[MACE-MPA-0 (machine-learned potential)] InGa3O6 (Cm, No. 8): ΔE_f = -1.9 eV atom⁻¹
[MACE-MPA-0 (machine-learned potential)] TiGaSb (Fdd2): ΔE_f = -0.3 eV atom⁻¹
[LDA] SnGe2O6 (C222, No. 21): ΔE_f = -1.7 eV atom⁻¹
[PBEsol] YAlO3 (R32, No. 155): ΔE_f = -3.2 eV atom⁻¹; vs experiment: YAlO3 (perovskite, Pnma): formation enthalpy -1813.4 kJ/mol (298 K)
[PBEsol] eta2-AlCu: ΔE_f = -0.2 eV atom⁻¹; vs experiment: formation enthalpy -9.5 kcal/mol (298 K)
[PBE+D3(BJ)] BiSbBr6 (C2, No. 5): ΔE_f = -0.9 eV atom⁻¹
[PBE] Al3NAs2 (I-4m2, No. 119): ΔE_f = -0.5 eV atom⁻¹
[rSCAN] TaWCN (Cm, No. 8) (remark: doubtful: it includes the strain energy of another functional's geometry): ΔE_f = -0.7 eV atom⁻¹
[r²SCAN] W3MoO12 (Cm, No. 8): ΔE_f = -2.3 eV atom⁻¹
[PET-OMat-S (machine-learned potential)] InAl2P3 (P3m1) (remark: doubtful: it includes the strain energy of another functional's geometry): ΔE_f = 0.1 eV atom⁻¹
[PBEsol] Cd4ZnSe4S (Cm, No. 8): ΔE_f = -0.6 eV atom⁻¹
[PBE] CsCl-type CsI (Pm-3m): ΔE_f = -1.7 eV atom⁻¹; vs experiment: formation enthalpy -342 kJ/mol (298 K)
[LDA] HfTe2 (P-3m1, No. 164) (remark: doubtful: it includes the strain energy of another functional's geometry): ΔE_f = -0.8 eV atom⁻¹
[PBEsol] In5P3As2 (Cm): ΔE_f = -0.2 eV atom⁻¹
[PBE] LaSbTe (P4/nmm, No. 129): ΔE_f = -1.3 eV atom⁻¹
[PBEsol] HfTiNO (R3m, No. 160): ΔE_f = -2.2 eV atom⁻¹